First-principles data

r²SCAN+rVV10 gives the reaction Si-H + HBr → Si-Br + H2 of one molecule with one Si-H bond in amorphous Si40C44H60 (SiC:H, [H] = 42 at.%) (one site selected as typical, initial bond length 1.48 Å, attacked Si linked to 1 H and 3 C, leaving-group H to 1 Si) (remark: the glass is a bond-switching model) a zero-point energy correction to the pre-reaction complex energy (relative to the free gas and the empty glass) of 0.05 eV, a ΔE_ZPE at the TS (vs. free gas + empty glass) of 0.05 eV and a ΔE_ZPE for the reaction of the free gas with the empty glass, with the by-product removed to the gas phase of -0.10 eV.

r²SCAN+rVV10 gives the reaction Si-C + CH3OH → Si-OCH3 + H-C of one molecule with one Si-C bond in amorphous Si42C10O64 cell representing H-free SiOC with 9 at.% C (reactive Si–C bond of 1.97 Å, one chosen for a low product, attacked Si bound to 3 O and 1 C, leaving C bound to 4 Si, angles 100°, 110° and 111° to the bond) (remark: the glass is a bond-switching model; other bonds change too) a zero-point energy correction to the pre-reaction complex energy (relative to the free gas and the empty glass) of 0.07 eV.

r²SCAN+rVV10 predicts that the reaction Si-O + H2 → Si-H + H-O of one molecule with one Si-O bond in amorphous SiOₓ with x = 1.75 (modelled as Si40O70) (at one 1.65 Å bond picked for a low transition state, with the attacked Si bonded to 2 O and 2 Si, and the leaving O to 2 Si at an angle of 146° to the bond) (remark: the glass is a bond-switching model) has a zero-point energy correction to the pre-reaction complex energy (relative to the free gas and the empty glass) of 0.04 eV, a ΔE_ZPE at the TS (vs. free gas + empty glass) of 0.10 eV and a ZPE correction to ΔE_rxn (relative to the separated gas molecule and glass) of 0.23 eV.

r²SCAN+rVV10 gives the reaction Ga-O + H2 → Ga-H + H-O of one molecule with one Ga-O bond in amorphous Ga2O3 (at one 1.84 Å bond picked as typical, with the attacked Ga bonded to 5 O, and the leaving O to 3 Ga at angles of 99° and 129° to the bond) (remark: a learned potential made the glass) a zero-point energy correction to the pre-reaction complex energy (relative to the free gas and the empty glass) of 0.10 eV.

r²SCAN+rVV10 predicts that the reaction B-O + HCl → B-Cl + H-O of one molecule with one B-O bond in BSG (Si30B8O72, B:Si = 4:15) (for one 1.37 Å bond taken as typical, with O (linking 1 B and 1 Si at 131°) displaced from the attacked B (3-fold coordinated by O)) (remark: the glass is a bond-switching model) has a zero-point energy correction to the pre-reaction complex energy (relative to the free gas and the empty glass) of 0.06 eV and a ZPE correction to ΔE_rxn (relative to the separated gas molecule and glass) of 0.13 eV.

r²SCAN+rVV10 predicts that the reaction Si-N + H2S → Si-SH + H-N of one molecule with one Si-N bond in amorphous Si2N2O (at one 1.87 Å bond picked for a low transition state and for a low product, with the attacked Si bonded to 1 O and 3 N, and the leaving N to 3 Si at angles of 89° and 153° to the bond) (remark: a learned potential made the glass) has a zero-point energy correction to the pre-reaction complex energy (relative to the free gas and the empty glass) of 0.12 eV and a ZPE correction to ΔE_rxn (relative to the separated gas molecule and glass) of 0.21 eV.

r²SCAN+rVV10 predicts that the reaction Si-N + HBr → Si-Br + H-N of one molecule with one Si-N bond in amorphous phase of Hf2Si2O5N2 (at one 1.78 Å bond picked for a low product and as typical, with the attacked Si bonded to 3 O and 1 N, and the leaving N to 3 Si at angles of 116° and 120° to the bond) (remark: a learned potential made the glass; other bonds change too) has a zero-point energy correction to the pre-reaction complex energy (relative to the free gas and the empty glass) of 0.07 eV.